Simulation summary

[PBEsol] CaGaZn3 (space group I4mm, tetragonal): formation enthalpy = -0.29 eV per atom
[HSE06] Co4Ir3Pt (space group P4mm, tetragonal): theoretical Eg = 0.00 eV
[r2SCAN] SrAg2GeS3Se (space group P1), As substituting for S (site 3 of 3), 1 in 12: unit-cell edge length a = 6.198 Å, b-axis length = 6.255 Å, c = 6.291 Å, doped-site bond distance d_avg, averaged over the 3 nearest neighbours = 2.481 Å, relative change in volume per atom = 0.046 %
[r2SCAN] Lu3S4Sc3Se4 (space group P-1, triclinic): electronic DOS in a window of about ±0.4 eV centered on the Fermi energy = 0.283 states/eV per atom, excess enthalpy over a mechanical mixture of C2/m Sc3Se2S2 and C2/m Lu3Se2S2 = 4.489 meV/atom
[PBEsol] MoS3W (space group Pm, monoclinic): electronic DOS in a window of about ±0.4 eV centered on the Fermi energy = 0.386 states/eV per atom, excess enthalpy over a mechanical mixture of P21/m Mo2S3 and P21/m W2S3 = -6.314 meV/atom
[BEEF-vdW] Bi3S4Sb3Te5 (space group P1, triclinic), 2D form, 1 monolayer (remark: doubtful: it includes the strain energy of another functional's geometry): formation enthalpy = -0.17 eV per atom
[PBEsol] BCo2 (space group I4/mcm, tetragonal), point defect Hf_Co, 1-in-16 replacement: electronic DOS in a window of about ±0.4 eV centered on the Fermi energy = 0.971 states/eV per atom, spin polarisation near the Fermi level = -40.50 %, net spin magnetic moment per cell = 11.26 Bohr magnetons, highest spin moment of any atom = 1.346 Bohr magnetons
[LDA] PoSSeTeZn4 (space group I-4, tetragonal): mh* (harmonic average over directions) = 0.141 m_0, excess enthalpy over a mechanical mixture of I-42m Zn4SSeTe2 and I-42m Zn4SSePo2 = 1.414 meV/atom
[HSE06] CuNb8Rh7 (space group Fmmm, orthorhombic), pair in the close arrangement: electronic DOS in a window of about ±0.4 eV centered on the Fermi energy = 0.680 states/eV per atom
[MS1] POF (space group P21), As substituting for P, 1 in 12: theoretical largest spacing between adjacent energy levels near the Fermi level = 4.356 eV, theoretical E_LUMO − E_HOMO = 4.356 eV
[r2SCAN] (110) Au3Hf2Pd surface (space group P4mm, tetragonal), t_film = 9.9 Å: electronic DOS in a window of about ±0.2 eV centered on the Fermi energy = 0.489 states/eV per atom
[PET-MAD-S 1.6 (machine-learned potential)] AlRh12Ti3 (space group Fmm2, orthorhombic): formation enthalpy = -0.57 eV per atom
[HSE06] Hg2NiTeO6 (space group R-3), neutral Te-on-Hg antisite, 40-atom cell (remark: not the ground state): theoretical E_LUMO − E_HOMO = 1.153 eV, net spin magnetic moment per cell = 8 Bohr magnetons, highest spin moment of any atom = 1.759 Bohr magnetons
[SevenNet-0 (machine-learned potential)] AsS3Se2Zr4 (space group C2/m, monoclinic): average volume per atom = 22.6 Å³/atom
[PBEsol] GaAlN2 (space group P4/nmm): theoretical largest spacing between adjacent energy levels near the Fermi level = 1.981 eV, theoretical E_LUMO − E_HOMO = 1.981 eV
[MACE-MPA-0 (machine-learned potential)] Al5P4Sb (space group Cm, monoclinic), neutral point defect V_P (site 3 of 4), relative to the pure elements, supercell of 30 atoms: formation energy E_f = 3.62 eV